First-principles data

| compound | space group | functional | remark | formation energy [eV per atom] |
|---|---|---|---|---|
| ZrHf₂C₃ | P3̄m1, trigonal | r2SCAN+rVV10 | doubtful: it includes the strain energy of another functional's geometry | -1.15 |
| AgCuGa | P3m1, trigonal | GGA-PBEsol | - | 0.02 |
| BaV₂H₂ | P3̄m1, trigonal | GGA-PBE | - | 0.43 |
| VNb₃N₄ | P6̄m2, hexagonal | PET-OMAD-S (machine-learned potential) | - | -1.32 |